Calculated properties

Crystal	Case	Theory	Remark	Formation energy at the most stable site in charge state 0 [eV]
V_O in low-density a-InGaZnO4 (5.24 g/cm³)	168-atom sample no. 5, Fermi level at the conduction band minimum, against ½O2	DFT-HSE06	a learned potential made the glass; not checked against measurements	2.49